Within r2SCAN+rVV10, a Sb atom (in C5H14OSbSeSi; bonded to O and Se, and to O of the surface) of the adsorbed product of the step O-Sb(OEt)2* + Se(SiMe3)2 → O-Sb(OEt)(Se(SiMe3))* + SiMe3(OEt) (earlier: Sb(OEt)3 binds at O-H and loses OEt as EtOH) on (101) surface of α-cristobalite SiO2 with a single-silanol density of 4.9 nm⁻² (coverage 0.61 per nm²) (remark: the product may have lower forms) is found to have a Sb–O bond length of 1.98 Å, a Sb–Se bond length of 2.54 Å, a r(Sb_ads–O_surf) of 1.95 Å and a height z (z = 0 at the top heavy atom of the adsorbate-free surface) of 1.4 Å.